First-principles data

1. clean (0001) surface of ruthenium, surface Ru atom (bonded to 9 Ru, and to C of the adsorbate; 0.1 Å above the adsorbate-free surface's top heavy atom) beside intact adsorbed hexafluoroacetylacetone (enol), adsorbate coverage of 0.99 per nm²: r2SCAN on r2SCAN+rVV10 geometries Bader charge of Ru (ground state) 0.07 e, Bader charge of Ru (with the core hole, counting its charge) -0.23 e